Simulation summary

| formula | space group | functional | Hf 5d orbital occupancy per atom | centroid of the occupied Hf 5d PDOS (E_F = 0) [eV] | Bi 6s orbital occupancy per atom | centroid of the occupied Bi 6s PDOS (E_F = 0) [eV] | Bi 6p orbital occupancy per atom | centroid of the occupied Bi 6p PDOS (E_F = 0) [eV] |
|---|---|---|---|---|---|---|---|---|
| Hf3Bi2Te2 | C2/m | r2SCAN+rVV10 | 3.0 | -2.58 | 1.7 | -11.25 | 3.5 | -2.87 |